Computed values

When Se substituting for C in 4H-silicon carbide (polytype 4H, site C_h, charge state 0, N_def = 1E20 cm^-3) is calculated with r2SCAN + T-matrix and Boltzmann transport (remark: this method missed its lab check), the average phonon-defect relaxation rate 1/τ at 2 THz, force-constant change only is 0.12 ns⁻¹, the average phonon-defect relaxation rate 1/τ at 3 THz, force-constant change only is 0.64 ns⁻¹, the average phonon-defect relaxation rate 1/τ at 4 THz, force-constant change only is 2.3 ns⁻¹, the average phonon-defect relaxation rate 1/τ at 6 THz, force-constant change only is 20 ns⁻¹, the average phonon-defect relaxation rate 1/τ at 8 THz, force-constant change only is 110 ns⁻¹ and the average phonon-defect relaxation rate 1/τ at 12 THz, force-constant change only is 91 ns⁻¹. When an In atom (bonded to 6 O; 3.37 Å from the defect) at interstitial H (charge -1; as a hydroxyl; nearest metals Zn at 2.5 Å, In at 2.7 Å, In at 2.9 Å, Zn at 3.0 Å and In at 3.4 Å) in amorphous InGaZnO4 of low density (5.24 g/cm³) is calculated with r2SCAN meta-GGA (remark: not checked against measurements; a learned potential made the glass; the structure isn't a minimum in HSE06; it may ionize in a larger cell; metals trap two of the electrons, and in HSE06 such forms are almost never as stable as charge +1; without the cell's charged background, about 0.2 eV higher per unit of positive charge; with the core hole its sign may differ), the initial-state In 1s core-level binding energy shift relative to the In average in the defect-free film is 0.08 eV and the initial-state indium 1s core-electron binding energy minus that of the same atom without the defect is 0.03 eV. We ran ωB97M-V/C-PCM//B3LYP-D4 on the Si-O bond-breaking step for hydrogen silsesquioxane (cluster model SiH(OH)2-OSiH3) reacting with H3PO4 in water (1 M etchant plus 3 more explicit water molecules, associative channel, second alternative to the lowest channel identified) (remark: this method missed its lab check) and found that its overall free-energy barrier ΔG‡ (25 °C, largest climb from the reactants or any earlier minimum) is 73.9 kJ/mol. We ran PBEsol + transition-state theory with r2SCAN vibrations on Si_Zr-V_Zr pair in orthorhombic zirconium disilicide (ZrSi2) [#63] (remark: the same calculation in r2SCAN missed its lab check on diffusion in compounds; a lower path may exist) and found that its lg D of the migrating defect in the [010] direction (b axis), D in cm² s⁻¹, 300 °C is -45.3. When XeF2 on free-standing single-layer h-BN (non-dissociative adsorption, θ = 0.74 nm⁻²) is calculated with ωB97M-V//r2SCAN+rVV10 (remark: not checked against measurements; at best metastable, as a reacted form is lower in r2SCAN+rVV10), the adsorption energy (negative if bound) is -0.29 eV. We ran optB88-vdW//rev-vdW-DF2 on cyclo[CH(SiH3)CHCHCHCH]* dissociation to (Cp)* and SiH3* over Si-terminated C49 TiSi2(021) (indexed with a < c < b) (remark: the same calculation in rev-vdW-DF2 missed its lab check; the barrier may be too low, as DFT didn't follow the whole path) and found that its forward barrier Ea,fwd, referenced to the adsorbed reactant is 1.06 eV and its saddle-point energy with respect to the gaseous reactant is -0.44 eV. When an In atom (neighbours O at 2.11, 2.13, 2.15 and 2.25 Å; H at 1.85 Å; nearest metal Ga at 3.20 Å; 1.65 Å from the defect) at an O vacancy holding one H (charge -1; as H on metal; the missing O was bonded to 4 In; nearest metals In at 1.7 Å, In at 2.2 Å, In at 2.3 Å, In at 2.6 Å and In at 3.7 Å) in amorphous phase of In-Ga-Zn-O with 5:1:6 cation stoichiometry is calculated with LAK on r2SCAN geometries (remark: such values missed their lab check, which had only other elements; a learned potential made the glass; it may ionize in a larger cell; metals trap two of the electrons, and in HSE06 such forms are almost never as stable as charge +1), the ¹¹⁵In nuclear quadrupole coupling constant (C_Q) is 343 MHz and the asymmetry parameter η of the electric field gradient tensor is 0.55. We ran r2SCAN + a Boltzmann size-effect model on orthorhombic ScRuSi ((100) single crystal, transport along [010], fully diffuse surface scattering (p = 0)) (remark: not checked against measurements; its bulk resistivity comes from a calculation that missed its lab check) and found that its ρ_film (5 nm, 295 K) is 51.3 μΩ cm, its ρ_film (10 nm, 295 K) is 47.9 μΩ cm and its ρ_film (20 nm, 295 K) is 46.4 μΩ cm. We ran HSE06 on r2SCAN geometries (VASP) on Cd_Ga at the (111) CTB in cubic gallium arsenide (GaAs) [#216] (twinned by rotation, not reflection, net charge -1) (remark: not checked against measurements; uncertain by about 0.005 eV from the potential step across the fault) and found that its dopant segregation energy at the site closest to the fault plane, taken from the side of the polar fault with the lower dopant energy, negative values meaning segregation is favored is -0.025 eV. We ran ωB97M-V//ωB97X-D3(BJ) on gaseous GeEt⁻ (triplet, anion of: ethylgermanium) (remark: the singlet is spin-contaminated, so the true gap is probably about twice this) and found that its electronic energy of the singlet state with respect to the triplet state is 0.20 eV. When WCl5(a) + AlH3(a) → AlH3Cl(a) + WCl4(a) on a W(110) surface is calculated with harmonic transition-state theory on rev-vdW-DF2 (remark: this method missed its lab check on barriers; the barrier may be far too high, as the path may not begin at the reactant's lowest pose; only an estimate, as no saddle converged), the log10 of the forward rate constant in site⁻¹ s⁻¹ at 200 °C and unit coverages is -0.3, the log10 of the forward rate constant in site⁻¹ s⁻¹ at 300 °C and unit coverages is 1.9, the log10 of the forward rate constant in site⁻¹ s⁻¹ at 400 °C and unit coverages is 3.6 and the log10 kb (s⁻¹ per site, unit coverages) at 300 °C is -5.1. We ran r2SCAN-D4//ωB97X-D3(BJ) on the gas-phase abstraction Ni(tmeda)Cl2 + CH3 → Ni(CH3N(CH3)CH2CHN(CH3)CH3)Cl2 + CH4 (tmeda: tetramethylethylenediamine) (remark: the same calculation in ωB97M-V missed its lab check on activation energies; spin-contaminated) and found that its activation enthalpy at 298 K relative to the separated reactants on the doublet surface is 22.1 kJ/mol. We ran r2SCAN+rVV10 on SiMe3F adsorbed on bare Si(100), with buckled dimers (p(2×2)) (coverage 0.85 per nm², intact) (remark: at best metastable, as a reacted form is lower in r2SCAN+rVV10) and found that its min. d(F–Si), adsorbate F to surface Si is 1.96 Å, its largest change in Si-F bond length on adsorption is 0.093 Å and its largest change in Si-C bond length on adsorption is -0.016 Å. We ran harmonic transition-state theory on rev-vdW-DF2 on the reaction Rh(C2H5)Cl2* → RhCl2* + C2H5* on Al/Rh-terminated RhAl(110) (remark: this method missed its lab check on barriers) and found that its log10 of the rate constant of the forward reaction in s⁻¹ at 200 °C is 4.5, its log10 of the rate constant of the forward reaction in s⁻¹ at 300 °C is 5.9, its log10 of the rate constant of the forward reaction in s⁻¹ at 400 °C is 6.9 and its log10 kb (s⁻¹ per site, unit coverages) at 300 °C is 4.7. When the gas-phase reaction HfCl3(NEtMe) → HfCl2(NEtMe) + Cl is calculated with PBE0-D3(BJ), the d(Hf-Cl) to the leaving ligand in the reactant is 2.336 Å, the sum of Wiberg-Mayer bond orders to the leaving ligand is 0.97, the compliance-based force constant of the bond that breaks is 233 N/m, the Bader fragment charge of the leaving ligand before dissociation is -0.65 e and the De (frozen fragment geometries) is 539 kJ/mol. When substitutional Y_Zr defect at the (100) 180° domain wall of Pca2_1 ZrO2 (with the tetragonal pattern reversed and the polar layers in register, charge -1, defect at (0, 0, 0) of the non-polar parent's cell, one defect per 51 Å² of wall, wall moving with oxygen crossing the cation plane) is calculated with PBEsol on r2SCAN+rVV10 geometries (remark: not checked against measurements; uncorrected for its images' field, which can attract the wall), the domain-wall step barrier through the defect, easier direction is 0.034 eV, the harder-direction activation barrier for a domain-wall step across the defect is 0.160 eV, the highest overall energy barrier for domain-wall motion past the defect in the easier direction is 0.198 eV and the overall migration barrier of the domain wall past the defect in the harder direction is 0.213 eV.